Simulation summary

Sc2In2Zr2N3 (P-3m1), ISPIN = 1 | DFT-r2SCAN | volume 15.5 Å³ per atom